| formula | symmetry | theory | remark | calculated band gap [eV] |
|---|---|---|---|---|
| monoclinic Ni3CuCd4Zn4 | Pm, monoclinic | r2SCAN+rVV10 | - | 0.00 |
| tetragonal NiPo | P4/nmm, tetragonal | r2SCAN+rVV10 | - | 0.00 |
| Tl3In2O5(OH)5 | Pnma | HSE06 | - | 2.09 |
| ErNi2ScO5 | P21/c | r2SCAN+U | 4f levels left out | 3.52 |